Computed values

At the one-shot HSE06 on r²SCAN+rVV10 orbitals and geometries level, an M-phase (P21/c) Hf0.5Zr0.5O2 (111) film with 5 layers of metal ions and vacuum on both sides (Hf and Zr in alternate planes, with 1 HF taken up on each face per 49 Å² cell) (remark: this method missed its lab check; sensitive to the arrangement of H; the k-mesh can miss a band edge) shows an ionisation energy (from the bulk band edge, mean of both faces) of 8.42 eV.
At the HSE06 hybrid DFT level, the V_Ga-V_N complex in alpha-GaN (charge -1, spin 1/2, about C1 symmetry, nucleus: Ga with 4 N at 1.93 to 1.95 Å, 1.93 Å from the atom with the most spin) (remark: the isotropic part lacks core polarization) shows an isotropic ⁶⁹Ga hyperfine coupling a of -95.7 MHz and an axial ⁶⁹Ga hyperfine coupling b (A∥ = a + 2b) of 3.37 MHz.
At the HSE06 hybrid DFT level, the P_N defect in wurtzite AlN (P63mc, #186) (charge +1, spin 1/2, about C3v symmetry) shows a net spin on all the Al atoms of 0.13 electrons, a net spin on all the N atoms of 0.36 electrons and a net spin on all the P atoms of 0.52 electrons.
According to r2SCAN meta-GGA, a Zn atom (bonded to 4 O and 1 H; to 4 O without the defect; 2.10 Å from the defect) at interstitial H (charge -1; as H on metal; nearest metals Zn at 1.7 Å, In at 2.0 Å, Zn at 2.1 Å, Ga at 2.7 Å and Ga at 3.4 Å) in a-InGaZnO4 (cooling rate 270 K/ps) (remark: such values missed their lab check; a learned potential made the glass; usually not the lowest form at this charge) has a quadrupole coupling C_Q of ⁶⁷Zn of -23.2 MHz and a field-gradient asymmetry η of 0.59.